Computed values

Within LDA (VWN), monoclinic WMoS2Se2 [Cm] is found to have a hole mass (harmonic mean over directions) of 0.871 m_e.
Within PBE, a neutral vacancy on the magnesium sublattice (next to 3 S and 1 Se) in rhombohedral ordered MgS0.5Se0.5 [R3m] (periodic cell with 32 atoms) is found to have a net spin moment of the cell of 2 μB and a largest spin moment on one atom of 0.367 μB.
cubic ordered SrSe0.25S0.75 [Pm-3m] was studied in SevenNet-l3i5+D3(BJ) (machine-learned potential), where its energy of formation equals -2.3 eV per atom.
Within PBE, orthorhombic VW (100) [Cmmm] (t_film = 10.8 Å) is found to have a work function of 4.0 eV.
Within PBE, cubic Yb4SO3 [Pm-3m] is found to have a mean electron mass of 0.42 electron masses.
A two-dimensional (2D) nanosheet of 2H-VS2 (5-layer) was studied in PBE+D3(BJ), where its work function equals 6.0 eV.
Within PBE+D3(BJ), a two-dimensional (2D) nanosheet of monoclinic ordered InSe0.5S0.5 [Cm] (1L) is found to have an energy of formation of -0.5 eV per atom.
A neutral vacancy on the bromine sublattice in trigonal MgSn2Br6 [P-31m] (vs. pure elements, 27 atoms/cell) was studied in PBE (remark: doubtful: it includes the strain energy of another functional's geometry), where its defect formation energy equals 2.1 eV.
tetragonal BaCr2As2 (101) [I4/mmm] (t_film = 7.6 Å) was studied in PBEsol (remark: not the ground state; doubtful), where its surface energy equals 1.0 J/m².
monoclinic InGa2As3 [Cm] (biaxial ε_∥ = +0.8% in (10-10) ∥ {211}_cubic) was studied in PBEsol, where its lattice constant a equals 7.063 Å, its lattice constant b equals 4.137 Å and its lattice constant c equals 10.17 Å.
Within PBE, orthorhombic HfTaNbC3 (010) [Imm2] (t_film = 4.5 Å) is found to have a work function of 3.4 eV.
Within r2SCAN, orthorhombic CoNiGeSi (110) [Pmm2] (t_film = 6.7 Å) is found to have a density of states within about 0.2 eV of the Fermi level of 0.651 states/eV per atom.